Calculated properties

1. CaCl2-type PtO2: r²SCAN+rVV10 density 11.84 g/cm³, energy above competing phases -194 meV/atom, cohesive energy 4.61 eV/atom; vs measured: PtO2 (P-3m1): density = 10.2 g/cm³